Computed values

Calculations on MoAsSe2 in P3 with HSE06 yield a computed E_gap of 0.98 eV.

With ensemble Monte Carlo (on r²SCAN's valleys corrected by HSE06), we obtain for CdSnP2 chalcopyrite (bands: hse06, direction: fastest, kelvin: 300, field: 20, length: 50) a peak electron drift velocity of 2.41 10⁷ cm/s, a relative decrease in electron velocity between the peak-velocity field and twice that field of 31 %, an electron vd (20 kV/cm) of 1.59 10⁷ cm/s and an electron v_avg from x = 0 to 50 nm under an applied field of 20 kV/cm of 2.38 10⁷ cm/s.

With r²SCAN+rVV10, we obtain for K2NaSb in F-43m a mean atomic volume of 32.4 Å³/atom.

Calculations on CdNiPtO4 in P4122 with r²SCAN+U yield a magnetization M of 0.00 Bohr magnetons per atom.